DFT results

Crystal, Symmetry, System, Method, Remark, Result
Ba₃Cu₂K₂S₁₀Sb₂, C2/m, -, r²SCAN+rVV10 and r²SCAN, -, hole polaron effective mass 7.9 m0
AsAuO₆Te, P3̄1c, 197Au nuclear gamma resonance (NGR) spectrum, DFT (r2SCAN), -, ΔE_Q(Au) -0.79 mm/s; main component V_zz of the EFG tensor at Au -7.41 ×10²¹ V/m²; EFG asymmetry parameter η at the Au site 0.00
Ca₅Pd₂Sn, I4/mcm, 119Sn nuclear gamma resonance (NGR) spectrum, DFT (r2SCAN), -, isomer shift at Sn nuclei (CaSnO₃ or SnO₂ standard) 1.91 mm/s; ΔE_Q(Sn) -0.16 mm/s; main component V_zz of the EFG tensor at Sn 1.91 ×10²¹ V/m²; EFG asymmetry parameter η at the Sn site 0.00
B₂O₃(011̄1) covered by Sb(0001), -, -, r²SCAN+rVV10, -, equilibrium interface separation d_eq 2.96 Å
Cu₃GeO₄, Pmn2₁, -, hybrid DFT (HSE06), -, calculated minimum direct energy gap 0.67 eV
Au₃Sb₄Y₃, I4̄3d, O substituting for Sb, hybrid DFT (HSE06), -, (3-/2-) CTL above the VBM 0.91 eV; (3-/2-) CTL below the CBM 0.06 eV
hexagonal O₃TiZn, -, "Fe substituting for Zn, at the allowed chemical potentials that minimize its formation energy", r²SCAN with HSE06 band edges, further charges may be stable, "formation energy (charge 0, Fermi level at VBM) 0.27 eV"
Ir₂MgSi₂, I4/mmm, -, DFT (r2SCAN), -, main component V_zz of the EFG tensor at Ir 5.97 ×10²¹ V/m²; EFG asymmetry parameter η at the Ir site 0.00
Cl₃Zr, C2/m, -, r²SCAN+rVV10, -, Young modulus 27.7 GPa
BaO₃Sn₂, C2/c, interstitial H, r²SCAN with HSE06 band edges, -, ZPL for capture of a valence-band hole (initial charge state -1) 0.89 eV
BeS, P63mc, -, DFT (r2SCAN), -, Fröhlich coupling constant α for electrons 0.564; polaron binding energy for electrons 47 meV; m*_pol (electron) 0.61 m0; Fröhlich coupling constant α for holes 0.856; hole polaron binding energy 72 meV; hole polaron effective mass 1.5 m0
CoCu₄Ge₂S₇, C2, -, DFT (r2SCAN), -, per-axis rms displacement of Cu atoms from equilibrium at 298 K 0.115 Å; per-axis rms displacement of Co atoms from equilibrium at 298 K 0.093 Å; per-axis rms displacement of Ge atoms from equilibrium at 298 K 0.084 Å; per-axis rms displacement of S atoms from equilibrium at 298 K 0.089 Å
MgFeP4O12, C2/c, at 600 K, r²SCAN+U, -, "κ_L,a 1.4 W/m-K; phonon thermal conductivity along b 1.9 W/m-K; κ_L,c 1.5 W/m-K"
Zr₀.₃₃₃₃O₀.₆₆₆₇ glass, -, interstitial Ni, hybrid DFT (HSE06), this method failed its lab check; a learned potential made the glass; the carrier often lies away from the defect, "CTL standard deviation across sites, (+4/+3), relative to E_VBM 0.37 eV; CTL standard deviation across sites, (+4/+2), relative to E_VBM 0.11 eV"
imiterite (Ag₂HgS₂), P2₁/c, -, DFT (r2SCAN), -, main component V_zz of the EFG tensor at Hg -58.9 ×10²¹ V/m²; EFG asymmetry parameter η at the Hg site 0.05; magnitude of C_Q(Hg) 551 MHz; frequency of the uppermost Hg NQR line 276 MHz
Cu3Ta7O19, P63/m, electrons, hybrid DFT (HSE06), -, thermopower at 300 K for a doping level of 1e+18 cm⁻³ -560 uV/K; thermopower at 300 K for a doping level of 1e+19 cm⁻³ -363 uV/K; thermopower at 300 K for a doping level of 1e+20 cm⁻³ -177 uV/K; thermopower at 300 K for a doping level of 1e+21 cm⁻³ -42 uV/K
B₈Cr₃Mn₃, Pmm2, -, DFT (r2SCAN), -, elastic modulus c11 387 GPa; elastic modulus c13 124 GPa
AgPd₂Pt, R3̄m, -, r²SCAN with spin–orbit coupling, -, orbital moment of Pd for c-axis magnetisation 0.029 μ_B; orbital moment of Pt for c-axis magnetisation 0.056 μ_B; orbital contribution to the Pd magnetic moment with spins oriented along the a axis 0.005 μ_B; orbital contribution to the Pt magnetic moment with spins oriented along the a axis 0.111 μ_B
CrV₃W₂, Cmmm, -, r²SCAN with spin–orbit coupling, -, MCA constant 0.12 MJ/m³; magnetocrystalline energy 0.031 meV per magnetic atom
CaO₄Ti₂, Pmmn, -, DFT (r2SCAN), -, antiferromagnetic transition temperature 170 K; magnetic ordering temperature in the mean-field approximation 278 K; Weiss temperature θ_W 31 K; magnon bandwidth 258 meV; spin-wave velocity v_sw (maximum) 37 km s⁻¹; minimum magnon velocity v_min 21 km s⁻¹
Nb2FeAu, P4/mmm, 197Au Mössbauer spectrum, DFT (r2SCAN), -, ΔE_Q(Au) -1.41 mm/s; main component V_zz of the EFG tensor at Au -13.3 ×10²¹ V/m²; EFG asymmetry parameter η at the Au site 0.18
C₄H₆ClCuN₁₀, P2/c, n-type carriers, r²SCAN with spin–orbit coupling, "The undoped crystal's own electrons and holes change the coefficient by 10 μV/K or more up to 10¹⁸ per cm³ at 300 K, up to 10²⁰ at 600 K and up to 10²¹ at 900 K, and the second set's often at heavier doping and lower temperature too. Those values, of which some even have their sign reversed, hang on the gap, and on giving electrons and holes the same relaxation time. r2SCAN usually makes a gap too narrow; The electrons are so heavy that they may hop rather than move in bands, which the calculation assumes", maximum S²σ/τ at 300 K 3.8 ×10¹⁰ W/(m K² s); maximum S²σ/τ at 600 K 3.3 ×10¹⁰ W/(m K² s); maximum S²σ/τ at 900 K 1.6 ×10¹⁰ W/(m K² s)
FeInPd₄, C2/m, -, r²SCAN with spin–orbit coupling, -, orbital moment μ_L of Fe for b-axis magnetisation 0.064 μ_B; m_L(Fe) with the spin axis along [1 0 −0.19] 0.065 μ_B
F₅O₂Zr, Cmmm, -, r²SCAN+rVV10 shifted to the HSE06 gap, -, optical absorption coefficient for vertical transitions at a wavelength of 589 nm 29 per μm